First-principles data

DFT (r2SCAN) run on Mn grain-boundary diffusion in fcc Cu along the Σ5 (310)[001] symmetric tilt boundary (remark: this method missed its lab check) finished: relative energy of substitutional Mn, referenced to the most stable Mn state there = 0.00 eV, relative stability of the Mn_Cu–V_Cu pair (energy above the most stable Mn state there) = 0.70 eV, relative energy of the Mn interstitial or interstitialcy, referenced to the most stable Mn state there = 0.28 eV
hybrid DFT (HSE06) run on H_O in a-Al₂O₃ between ruthenium electrodes with (0001) surfaces, 8.1 Å from the electrode's outer plane at interface 1, in the amorphous Al2O3, at a site bonded to 3 Al, 10.5×10¹³ per cm² (remark: one site in one model; includes another atom's leaving its site; the charge is unsure; run without spin) finished: stable charge state for EF at the electrode Fermi level = 1 e